{"compound": "γ-MoC", "space_group": "P-6m2", "system": "Pd substituting for Mo, 1 in 18", "method": "AM05", "DOS near EF (about ±0.4 eV) [states/eV per atom]": 0.293}
{"compound": "TiSnPt2S8", "space_group": "P3m1", "system": "neutral Sn interstitial, 36-atom cell", "method": "TASK", "remark": "doubtful: the moment doesn't fit the electron count, so bands are partly filled on this k-mesh", "total spin magnetic moment of the cell [μB]": 1.625, "highest spin moment of any atom [μB]": 0.570}
{"compound": "Cu8Pt3", "space_group": "C2/m", "system": "neutral antisite Cu on the Pt sublattice (Cu_{Pt}) (next to 11 Cu and 1 Pt), 33-site supercell", "method": "r2SCAN+SOC", "DOS near EF (about ±0.4 eV) [states/eV per atom]": 0.346}
{"compound": "In2PSb", "system": "(110) film, about 9 Å thick", "method": "HISS", "valence band maximum below the vacuum level [eV]": 5.48}